formula & space group & functional & remark & result \\
\hline
C$_{20}$H$_{12}$FeN$_8$Pd & P$\bar{1}$ & r2SCAN with spin–orbit coupling & - & intrinsic Seebeck coefficient along the direction of highest electrical conductivity at 900 K 714 uV/K; undoped Seebeck coefficient along the second-best conducting direction at 900 K 924 uV/K; undoped Seebeck coefficient along the third-best conducting direction at 900 K 165 uV/K \\
In$_3$GeO$_6$ & Cmc2$_1$ & r2SCAN with spin–orbit coupling & The undoped crystal's own electrons and holes change the coefficient by 10 μV/K or more up to 10²¹ per cm³ at 300 K, up to 10²¹ at 600 K and up to 10²¹ at 900 K, and the second set's often at heavier doping and lower temperature too. Those values, of which some even have their sign reversed, hang on the overlap, and on giving electrons and holes the same relaxation time. r2SCAN can close a real gap. HSE06 gives these bands no gap & intrinsic S$_{cc}$(300 K) -2 uV/K; intrinsic S$_{cc}$(600 K) -4 uV/K; intrinsic S$_{cc}$(900 K) -5 uV/K \\
ordered Mg$_{0.2}$Cd$_{0.8}$Se & I$\bar{4}$ & r2SCAN with spin–orbit coupling & - & Seebeck coefficient α at 900 K without doping -572 uV/K \\
InF & P4/nmm & HSE06 with spin–orbit coupling & - & S$_a$ (undoped, 300 K) -12 uV/K; S$_a$ (undoped, 600 K) -23 uV/K; S$_a$ (undoped, 900 K) -33 uV/K; intrinsic S$_{cc}$(300 K) 5 uV/K; intrinsic S$_{cc}$(600 K) 10 uV/K; intrinsic S$_{cc}$(900 K) 14 uV/K \\